Calculated properties

| Formula | Theory | Remark | Result |
|---|---|---|---|
| crystalline MoAlN2 on amorphous HfO2 with 4.5 O/nm² between them | r2SCAN meta-GGA | a learned potential made the glass; this method failed its lab check | effective metal work function 4.841 eV |
| BaRu/a-Al$_{2}$O$_{3}$ gate stack | r2SCAN meta-GGA | a learned potential made the glass; this method failed a lab check: effective work function on HfO₂ | effective metal work function 3.315 eV |
| Y$_{3}$Be/a-HfO$_{2}$ gate stack | r2SCAN meta-GGA | a learned potential made the glass; this method failed a lab check: effective work function on HfO₂ | effective metal work function 3.274 eV |
| PdZr/a-SiO$_{2}$ gate stack | r2SCAN meta-GGA | a learned potential made the glass | effective metal work function 3.827 eV; Φ$_{m}$ of the separated electrode 3.660 eV |